DFT results

## TlInO₂ (R-3m, No. 166)
r2SCAN+rVV10 results
average volume per atom: 15.2 Å^3/atom

## SrZn2As2 (P-3m1), temperature: 600, bands: hse06, carriers: electrons, doping: 19
phonons at Γ and the response to a field (r2SCAN) results
relative permittivity ε_r (static, AMSET input): 18.2
effective phonon energy for polar optical scattering: 27 meV

## MgZnO2 (P-4m2)
r²SCAN results
E_form: -2.24 eV/atom

## Lu3BiMo2O12 (C2)
r2SCAN+U results
B_0: 114 GPa

## Ir₄Si₃ (R-3m, No. 166)
r²SCAN results
computed energy band gap: 0.00 eV

## Ca₇(CN₂)₃F₈ (C2/m, No. 12), gap: own, wavelength: 589, thickness: 500
r2SCAN with independent particles and r2SCANh's gap, at long wavelengths results
n(0) (IPA): 1.67
long-wavelength birefringence in the independent-particle approximation: 0.313

## ZnInGaSnO₆ (R3, No. 146), temperature: 300, bands: hse06, carriers: electrons, doping: 19
AMSET (r2SCAN's bands fitted to HSE06's, with spin-orbit coupling) results
thermoelectric power from AMSET for 10¹⁹ electrons/cm³ at room temperature: -103 μV K⁻¹
AMSET power factor at room temperature and optimal electron doping: 3.5 μW/(cm K²)
maximum n-type power factor along the best axis at room temperature (AMSET): 3.5 μW/(cm K²)
best-to-worst-axis S²σ ratio at room temperature from AMSET, at the electron concentration that maximizes the best-axis S²σ: 1.1
ZT at optimal n-type doping (T = 300 K, assumed κ_L): 0.10

## MgCu4Sn (F-43m)
a learned potential, at 300 K with vibrations, on a structure that the potential relaxed and DFT didn't results
MLIP atomic volume at room temperature with phonon contributions: 14.53 Å^3/atom

## Zn₂GeSiAs₄(120) slab (P222₁, No. 17)
r²SCAN results
surface energy γ: 0.77 J/m2

## BaCa₃Sc₂Ta₂O₁₂(110) slab (Pn-3, No. 201)
r²SCAN results
surface energy γ: 1.39 J/m2

## AlTi3Si3O12N (R3)
r²SCAN results
magnetization M: 0.00 μ_B/atom

## KInTe₂ (I4/mcm, No. 140)
DD-RSH-CAM with spin-orbit coupling results
computed energy band gap: 1.95 eV

## PbGe₂O₆ (P321, No. 150)
r²SCAN results
crystal density: 7.77 g/cm³
E_compound − E_competing phases: 27 meV atom⁻¹
E_coh: 4.59 eV/atom

## AlSiCN (P3m1, No. 156)
r2SCAN+rVV10 results
modulus of rigidity (G): 157 GPa
tensile modulus: 380 GPa

## K₂(NO₃)(N₃) (Pmc2₁, No. 26)
r²SCAN results
clamped-ion permittivity ε_∞ computed with the r2SCAN functional: 2.40

## La₃Cu₃BiSb₃(001) slab (C2, No. 5)
r²SCAN results
remark: may be polar
surface energy γ: 1.09 J/m2